Computed values

* model 3 of an O vacancy near the interface of SiO2 on polar 4H-SiC faces, 2.7 Å into a-SiO2 from interface 1 (a-SiO2 on Si-face (0001) 4H-SiC), 2 Si neighbors: TASK (remark: one site in one model; shallow levels aren't counted) stable charge state at the VBM of 4H-SiC 2 e, stable charge q for a Fermi energy at the 4H-SiC conduction-band edge 0.00 e